DFT results

crystal	space group	functional	remark	total magnetic moment per atom [μB/atom]
Tl3TaS4	P63, #173	r2SCAN meta-GGA	-	0.00
HfFe	Pm-3m, #221	r2SCAN meta-GGA	-	0.00
BaYbHf2O6	Pmc21, #26	DFT (PBE)	-	0.00
RbPt2Al2	I4/mmm, #139	r2SCAN meta-GGA	-	0.00
TaBr3	P-62m, #189	r2SCAN+rVV10	-	0.00
Ta2BSe2	P63/mmc, #194	r2SCAN+rVV10	-	0.00
Cd2P3Cl	C2/c	DFT (PBE)	-	0.00
Cs2Na2PdSn4	C2/c, #15	DFT (PBE)	-	0.00
YbHfO3	R3c	r2SCAN meta-GGA	-	0.00
Er2Au	Pnma	r2SCAN meta-GGA	4f moments left out	0.00
MoO(P2O7)	P1, #1	r2SCAN+U	-	0.00
TaMn2B4	Immm, #71	DFT (PBE)	-	0.56
HfFe8Al4	I4/mmm, #139	r2SCAN meta-GGA	-	1.45
K3Pd4F13	I4/mmm, #139	r2SCAN meta-GGA	-	0.00
HfPdAs	Pnma, #62	r2SCAN meta-GGA	-	0.00
TlGeBr3	Pm-3m, #221	HSEsol	-	0.00
KEuI3	Cmcm, #63	DFT (PBE)	-	1.40
V2BeH6	Immm, #71	r2SCAN meta-GGA	-	0.00
BiNbSe2Br5	F222, #22	r2SCAN+D4	-	0.00
Ba3AuBiI2	P4/mmm, #123	HSE06 hybrid DFT	-	0.00
CaPtSi	Pnma	DFT (PBE)	-	0.00
CsInF3	Fm-3m, #225	r2SCAN+rVV10	-	0.00
K3FeO2	P41212	r2SCAN meta-GGA	-	0.00
Ca5La2N10	C2/m, #12	r2SCAN meta-GGA	-	0.02